Calculated properties

2H-AuAlO$_2$ was studied in r²SCAN, where its shear modulus equals 78 GPa and its Young's modulus equals 205 GPa.